DFT-PBEsol run on hcp Mg (P63/mmc), +1.5% biaxial strain in the (0001) plane finished: ρ_0λ within the basal plane = 9.802 10⁻¹⁶ Ω m², ρ × λ parallel to the c axis = 9.096 10⁻¹⁶ Ω m², mean biaxial stress (tension positive) = 1.161 GPa
DFT-PBEsol run on AuGa2 (No. 225), (001) plane strained biaxially by +3% finished: ρ_0λ within the basal plane = 9.472 10⁻¹⁶ Ω m², ρ × λ parallel to the c axis = 12.21 10⁻¹⁶ Ω m², mean biaxial stress (tension positive) = 2.244 GPa
optB86b-vdW run on Os (No. 194), (0001) plane strained biaxially by -0.8% finished: ρ_0λ within the basal plane = 6.283 10⁻¹⁶ Ω m², ρ × λ parallel to the c axis = 4.276 10⁻¹⁶ Ω m², strain energy E_s = 5.145 meV atom⁻¹, mean biaxial stress (tension positive) = -7.628 GPa
DFT-r2SCAN run on Pt2GeSi (No. 123), same cell size and shape as Ru2GeSi finished: ρ_0λ within the basal plane = 8.365 10⁻¹⁶ Ω m², ρ × λ parallel to the c axis = 9.833 10⁻¹⁶ Ω m²
DFT-PBEsol run on Cu, +2.25% (001) biaxial strain, out-of-plane dimension fixed finished: ρ_0λ within the basal plane = 6.696 10⁻¹⁶ Ω m², ρ × λ parallel to the c axis = 6.772 10⁻¹⁶ Ω m², strain energy E_s = 11.57 meV atom⁻¹, mean biaxial stress (tension positive) = 6.912 GPa
DFT-r2SCAN run on NbRe2 (I4/mmm) finished: ρ_0λ within the basal plane = 5.676 10⁻¹⁶ Ω m², ρ × λ parallel to the c axis = 7.491 10⁻¹⁶ Ω m²
DFT-PBEsol run on WMoCAl (No. 156), same cell size and shape as WMoCSi finished: ρ_0λ within the basal plane = 9.679 10⁻¹⁶ Ω m², ρ × λ parallel to the c axis = 20.35 10⁻¹⁶ Ω m²
DFT-r2SCAN run on TiTaIr2 (No. 123) finished: ρ_0λ within the basal plane = 8.960 10⁻¹⁶ Ω m², ρ × λ parallel to the c axis = 16.61 10⁻¹⁶ Ω m²